{"formula": "cubic Na₃SbTe₄", "sg": "I4̄3m, No. 217", "xc": "SevenNet-l3i5+D3(BJ) (machine-learned potential)", "lowest optical phonon at the zone centre (negative if imaginary) [cm⁻¹]": 23.98}
{"formula": "tetragonal AgCo₂AlTe₄", "sg": "I4̄2m, No. 121", "xc": "DFT-PBEsol", "remark": "not the ground state; doubtful", "lowest optical phonon at the zone centre (negative if imaginary) [cm⁻¹]": 35.49}